{"formula": "α-cristobalite SiO2(101) with 4.9 single silanols per nm²", "case": "band of the Si-O stretch of OH bonded to Hf and Si (one mode per cell) at the reacting site after the step Ge-O-H* + HfCl4 → Ge-O-HfCl3* + HCl (earlier: GeCl4 binds at O-H and loses Cl as HCl, then H2O replaces the grafted group's Cl with OH, releasing HCl (three times)), 1.6 nm² cell", "xc": "DFT-PBEsol", "remark": "such values missed their lab check in r2SCAN+rVV10; the product may have lower forms; less sure, as it couples to atoms that were held", "harmonic wavenumber [cm-1]": 781}